compound, system, functional, remark, result
amorphous GeS2, "one Xe atom, at one cell's bottleneck, centred 2.39 Å from the nearest atom of the undisturbed glass, closest contact Xe to S 3.21 Å", rev-vdW-DF2 on r2SCAN+rVV10 geometries, "not checked against measurements; a learned potential made the glass; the top is approximate, as no saddle converged", "gas permeation barrier, taken as the maximum insertion energy along the easiest path through the glass with respect to the free gas 0.86 eV; energy barrier for diffusion along the easiest path through the glass (highest point minus lowest-energy site) 1.30 eV"
BSG oxide with a 4:15 B-to-Si atomic ratio (simulation cell Si30B8O72), one N2 molecule, PBE0-D3(BJ) on r2SCAN+rVV10 geometries, not checked against measurements; the glass is a bond-switching model, "5-cell median of the bottleneck energy on the easiest permeation path through the glass, relative to the permeant in vacuum 0.83 eV; diffusion energy barrier ΔE_diff (top of the easiest pathway through the glass, with the lowest-energy site as zero), median value for 5 cells 1.13 eV"
Al3O3N glass, one triplet O2 molecule, rev-vdW-DF2 on r2SCAN+rVV10 geometries, "not checked against measurements; a learned potential made the glass; the search can miss sites where the gas takes an electron or reacts; for the intact gas, which may also react with the glass; may be too low, as a cell with no path isn't counted; in some cells the gas reacts beyond the saddle, or the gas is partly an ion, which semilocal DFT favours, or some of the gas's spin passes to the glass, or the barrier is only a lower bound for its path, or a lower path may be missing", "4-cell median of the bottleneck energy on the easiest permeation path through the glass, relative to the permeant in vacuum 4.41 eV"
Na2Si2O5 glass, one Ar atom, rev-vdW-DF2 on r2SCAN+rVV10 geometries, not checked against measurements; a learned potential made the glass, "5-cell median of the bottleneck energy on the easiest permeation path through the glass, relative to the permeant in vacuum 1.85 eV; diffusion energy barrier ΔE_diff (top of the easiest pathway through the glass, with the lowest-energy site as zero), median value for 5 cells 1.53 eV"